Calculated properties

amorphous Si3N4 film surface with NH2 and NH site densities of 4.3 and 4.3 nm⁻², respectively, reaction [C2H3O2]* + Hf(MeCp)2Me(OMe) → Me* + [C2H3O2]Hf(MeCp)2(OMe) (Hf(MeCp)2Me(OMe) = methoxo(methyl)bis(methylcyclopentadienyl)hafnium) at a full inhibitor layer of acetic acid (bound by AcOH + NH2* → C2H3O2* + NH3; 4.3 per nm²), lateral cell area 1.16 nm², under 10 Pa of gas | transition-state theory on r²SCAN+rVV10 (remark: not checked against measurements; an unconfirmed saddle; its edge-sharing tetrahedra may be unusually reactive; one patch of a glass that a learned potential made; the separated products may be too high; the slab has a lower form; with estimated vibrations) | log10 of the net rate per site in s⁻¹ at 150 °C, ignoring competing reactions -29.8 | log10 of the net rate per site in s⁻¹ at 250 °C, ignoring competing reactions -25.1 | log10 of the net rate per site in s⁻¹ at 350 °C, ignoring competing reactions -21.9
the reaction Ti(Cp)* + H* → Ti* + CpH* on Al-terminated γ-TiAl(110) | rev-vdW-DF2 (remark: this method missed its lab check; only an estimate, as no saddle converged) | activation energy relative to the separately adsorbed reactants 2.95 eV
the gas-phase dissociation SiCl3(NEtMe) → SiCl3 + NEtMe | ωB97M-V//ωB97X-D3(BJ) (remark: not checked against measurements) | ΔE_diss(0 K) 4.20 eV
2H-AlN | r2SCAN meta-GGA | on-site force constant of N along the softest direction 21.3 eV/Å² | intermediate principal value of the onsite force-constant tensor Φ_ii of the nitrogen atom 22.4 eV/Å² | maximum principal value of the onsite force-constant tensor Φ_ii of the nitrogen atom 22.4 eV/Å²